First-principles data

[r2SCAN] La2RhIr4Ge3 (space group P-4m2): plasma frequency = 2.43 eV, rms Fermi velocity = 3.01 ×10⁵ m/s, resistivity times mean free path = 29.3 ×10⁻¹⁶ Ω m², lowest plasma frequency = 1.67 eV, highest plasma frequency = 2.73 eV, resistivity times mean free path along best axis = 24.4 ×10⁻¹⁶ Ω m²
[r2SCAN] Ca3 P5 Rh6 (space group No. 59): plasma frequency = 2.57 eV, rms Fermi velocity = 2.87 ×10⁵ m/s, resistivity times mean free path = 23.7 ×10⁻¹⁶ Ω m², lowest plasma frequency = 1.88 eV, highest plasma frequency = 3.00 eV, resistivity times mean free path along best axis = 17.7 ×10⁻¹⁶ Ω m²
[r2SCAN] Y8InSn5 (space group I-4): plasma frequency = 1.71 eV, rms Fermi velocity = 2.26 ×10⁵ m/s, resistivity times mean free path = 50.5 ×10⁻¹⁶ Ω m², lowest plasma frequency = 1.59 eV, highest plasma frequency = 1.77 eV, resistivity times mean free path along best axis = 49.1 ×10⁻¹⁶ Ω m²
[r2SCAN] Ge2 Pd3 Pt1 (space group No. 72): plasma frequency = 2.85 eV, rms Fermi velocity = 5.13 ×10⁵ m/s, resistivity times mean free path = 34.6 ×10⁻¹⁶ Ω m², lowest plasma frequency = 2.35 eV, highest plasma frequency = 3.12 eV, resistivity times mean free path along best axis = 28.5 ×10⁻¹⁶ Ω m²
[r2SCAN] Sc2FePt9 (space group P4/mmm): plasma frequency = 4.11 eV, rms Fermi velocity = 4.00 ×10⁵ m/s, resistivity times mean free path = 12.9 ×10⁻¹⁶ Ω m², lowest plasma frequency = 3.52 eV, highest plasma frequency = 4.38 eV, resistivity times mean free path along best axis = 11.4 ×10⁻¹⁶ Ω m²
[r2SCAN] Cu2 Ge2 Pr1 (space group No. 139): plasma frequency = 5.20 eV, rms Fermi velocity = 8.66 ×10⁵ m/s, resistivity times mean free path = 16.2 ×10⁻¹⁶ Ω m², lowest plasma frequency = 5.17 eV, highest plasma frequency = 5.25 eV, resistivity times mean free path along best axis = 14.8 ×10⁻¹⁶ Ω m²
[r2SCAN] Na2 O6 Rh3 (space group No. 12): plasma frequency = 1.15 eV, rms Fermi velocity = 1.43 ×10⁵ m/s, resistivity times mean free path = 64.2 ×10⁻¹⁶ Ω m², lowest plasma frequency = 0.28 eV, highest plasma frequency = 1.51 eV, resistivity times mean free path along best axis = 39.4 ×10⁻¹⁶ Ω m²
[r2SCAN] Al1 C1 Cr1 Ti1 (space group No. 186): plasma frequency = 2.02 eV, rms Fermi velocity = 2.16 ×10⁵ m/s, resistivity times mean free path = 27.8 ×10⁻¹⁶ Ω m², lowest plasma frequency = 1.21 eV, highest plasma frequency = 2.32 eV, resistivity times mean free path along best axis = 21.1 ×10⁻¹⁶ Ω m²
[r2SCAN] Al1 Cr2 (space group No. 164): plasma frequency = 0.63 eV, rms Fermi velocity = 2.16 ×10⁵ m/s, resistivity times mean free path = 306 ×10⁻¹⁶ Ω m², lowest plasma frequency = 0.62 eV, highest plasma frequency = 0.63 eV, resistivity times mean free path along best axis = 287 ×10⁻¹⁶ Ω m²
[r2SCAN] Ag2 Ge3 Y2 (space group No. 63): plasma frequency = 2.86 eV, rms Fermi velocity = 5.08 ×10⁵ m/s, resistivity times mean free path = 33.7 ×10⁻¹⁶ Ω m², lowest plasma frequency = 1.79 eV, highest plasma frequency = 3.35 eV, resistivity times mean free path along best axis = 25.6 ×10⁻¹⁶ Ω m²
[r2SCAN] Cu6 In6 La1 (space group No. 71): plasma frequency = 5.02 eV, rms Fermi velocity = 8.54 ×10⁵ m/s, resistivity times mean free path = 17.4 ×10⁻¹⁶ Ω m², lowest plasma frequency = 4.53 eV, highest plasma frequency = 5.77 eV, resistivity times mean free path along best axis = 13.1 ×10⁻¹⁶ Ω m²
[r2SCAN] NbMnRuIr (space group F-43m): plasma frequency = 3.19 eV, rms Fermi velocity = 6.30 ×10⁵ m/s, resistivity times mean free path = 32.1 ×10⁻¹⁶ Ω m², spin polarisation of current = -7 %
[r2SCAN] Ag1 Al1 Cu1 (space group No. 12): plasma frequency = 7.39 eV, rms Fermi velocity = 11.2 ×10⁵ m/s, resistivity times mean free path = 10.5 ×10⁻¹⁶ Ω m², lowest plasma frequency = 7.07 eV, highest plasma frequency = 7.83 eV, resistivity times mean free path along best axis = 9.70 ×10⁻¹⁶ Ω m²
[r2SCAN] Cu2 In1 Y1 (space group No. 194): plasma frequency = 4.67 eV, rms Fermi velocity = 5.06 ×10⁵ m/s, resistivity times mean free path = 12.6 ×10⁻¹⁶ Ω m², lowest plasma frequency = 4.30 eV, highest plasma frequency = 4.85 eV, resistivity times mean free path along best axis = 12.2 ×10⁻¹⁶ Ω m²
[r2SCAN] ZrRhIn2 (space group I4/mmm): plasma frequency = 3.41 eV, rms Fermi velocity = 3.62 ×10⁵ m/s, resistivity times mean free path = 17.6 ×10⁻¹⁶ Ω m², lowest plasma frequency = 3.36 eV, highest plasma frequency = 3.53 eV, resistivity times mean free path along best axis = 16.9 ×10⁻¹⁶ Ω m²
[r2SCAN] Y4ZrZn5 (space group P4/mmm): plasma frequency = 3.23 eV, rms Fermi velocity = 3.40 ×10⁵ m/s, resistivity times mean free path = 17.1 ×10⁻¹⁶ Ω m², lowest plasma frequency = 2.84 eV, highest plasma frequency = 3.41 eV, resistivity times mean free path along best axis = 16.1 ×10⁻¹⁶ Ω m²
[r2SCAN] C1 S5 Y6 (space group No. 12): plasma frequency = 4.38 eV, rms Fermi velocity = 6.63 ×10⁵ m/s, resistivity times mean free path = 17.7 ×10⁻¹⁶ Ω m², lowest plasma frequency = 4.08 eV, highest plasma frequency = 4.55 eV, resistivity times mean free path along best axis = 16.4 ×10⁻¹⁶ Ω m²
[r2SCAN] Hf4Ni2AsP (space group Pm): plasma frequency = 2.99 eV, rms Fermi velocity = 3.30 ×10⁵ m/s, resistivity times mean free path = 20.4 ×10⁻¹⁶ Ω m², lowest plasma frequency = 1.79 eV, highest plasma frequency = 4.30 eV, resistivity times mean free path along best axis = 11.1 ×10⁻¹⁶ Ω m²
[r2SCAN] Au4 Ba1 Bi1 (space group No. 216): plasma frequency = 3.62 eV, rms Fermi velocity = 6.36 ×10⁵ m/s, resistivity times mean free path = 24.4 ×10⁻¹⁶ Ω m²
[r2SCAN] Ag1 Cu7 (space group No. 12): plasma frequency = 8.54 eV, rms Fermi velocity = 10.9 ×10⁵ m/s, resistivity times mean free path = 7.56 ×10⁻¹⁶ Ω m², lowest plasma frequency = 8.43 eV, highest plasma frequency = 8.65 eV, resistivity times mean free path along best axis = 7.44 ×10⁻¹⁶ Ω m²
[r2SCAN] Fe1 Ni9 V2 (space group No. 123): plasma frequency = 2.57 eV, rms Fermi velocity = 2.05 ×10⁵ m/s, resistivity times mean free path = 18.7 ×10⁻¹⁶ Ω m², lowest plasma frequency = 2.07 eV, highest plasma frequency = 2.79 eV, resistivity times mean free path along best axis = 16.1 ×10⁻¹⁶ Ω m²
[r2SCAN] Cu1 Sb3 Zr5 (space group No. 193): plasma frequency = 2.86 eV, rms Fermi velocity = 3.77 ×10⁵ m/s, resistivity times mean free path = 24.0 ×10⁻¹⁶ Ω m², lowest plasma frequency = 2.12 eV, highest plasma frequency = 3.94 eV, resistivity times mean free path along best axis = 13.0 ×10⁻¹⁶ Ω m²
[r²SCAN+rVV10] Br8 Ir1 K1 Tl2 (space group No. 10): plasma frequency = 1.27 eV, rms Fermi velocity = 2.01 ×10⁵ m/s, resistivity times mean free path = 65.2 ×10⁻¹⁶ Ω m², lowest plasma frequency = 1.13 eV, highest plasma frequency = 1.44 eV, resistivity times mean free path along best axis = 51.9 ×10⁻¹⁶ Ω m²
[r2SCAN] Cs1 O6 Po2 (space group No. 227): plasma frequency = 1.31 eV, rms Fermi velocity = 5.06 ×10⁵ m/s, resistivity times mean free path = 153 ×10⁻¹⁶ Ω m²